Calculated properties

When orthorhombic Ga3InNAs3 (Pmm2) is calculated with HISS (remark: doubtful), the calculated band gap is 0.69 eV.
We ran optB88-vdW on orthorhombic Pt2PdGe (Fmmm) (remark: doubtful: it includes the strain energy of another functional's geometry) and found that its formation energy per atom is -0.27 eV atom⁻¹.